DFT results

formula; case; method; remark; log10 of the net rate per site in s⁻¹, ignoring competing reactions (150 °C); log10 of the net rate per site in s⁻¹, ignoring competing reactions (250 °C); log10 of the net rate per site in s⁻¹, ignoring competing reactions (350 °C)
clean copper (111) surface; "reaction HfCl4 → HfCl3* + Cl* at a full inhibitor layer of CF3C2H4SH (bound by CF3C2H4SH → C3H4SF3* + ½ H2; 6.1 per nm²), less one molecule per cell,, at a gas pressure of 10 Pa, in a 1.48 nm² simulation cell"; transition-state theory on optB88-vdW//r2SCAN+rVV10; "not checked against measurements; the inhibitors move aside, over an unknown barrier; the product can fall back, so it assumes a further step that takes 1 s; the reference layer relaxed to a lower form; the top may be a constrained point on the way into the layer; with estimated vibrations"; -25.9; -23.3; -21.4
bare Mo(110); "reaction [C5H13O2Si]* + Ru(tmm)(CO)3 → [C5H13O2Si]Ru(tmm)(CO)2* + CO (Ru(tmm)(CO)3 = tricarbonyl(trimethylenemethane)ruthenium) at a full inhibitor layer of trimethoxy(propyl)silane (bound by Si(nPr)(OMe)3 → SiC5H13O2* + CH2O* + ½ H2; 2.0 per nm²), 1.54 nm² cell, gas at 10 Pa"; transition-state theory on optB88-vdW//r2SCAN+rVV10; "not checked against measurements; from a constrained structure, not a true saddle; the final products' energy is unknown; with estimated vibrations"; -16.8; -14.1; -12.3